Computed values

According to r²SCAN molecular dynamics, the recoil ejection of HfF5 from the surface of rearranged form of amorphous HfO2 with F, then modified (added HF: 1.7 per nm²) (kick along the outward normal to the group HfF5 as a whole with ligands that it shared with its neighbours, which has 1 Hf-O and 4 F-Hf bonds to the surface and whose Hf lies 1.84 Å below the highest atom, 1.19 nm² cell at 0 K) (remark: not checked against measurements; may be off, as the trajectory didn't conserve energy well; a learned potential made the glass) has an estimated residual outward kinetic energy of HfF4 after escape, for a recoil energy of 10.25 eV of 0.19 eV.